DFT results

Crystal; Symmetry; Case; Functional; Remark; Lattice thermal conductivity at 300 K (1e17 defects/cm³) [W/(m K)]; Lattice thermal conductivity at 300 K (1e18 defects/cm³) [W/(m K)]; Lattice thermal conductivity at 300 K (1e19 defects/cm³) [W/(m K)]; Lattice thermal conductivity at 300 K (1e20 defects/cm³) [W/(m K)]
4H-SiC; P6_3mc; Ni_C defect, 4H crystal, defect of charge +2, Ni shifted off the k-type C site as in a vacancy-interstitial complex, carrier-phonon scattering omitted, orientation-averaged; HSE06 (partly with r²SCAN force constants) + T-matrix and Boltzmann transport; "the same calculation in r2SCAN missed its lab check on dopants that give free carriers; the defect's scattering is probably a little low; from a small supercell, whose images affect the defect strongly"; 467; 436; 312; 142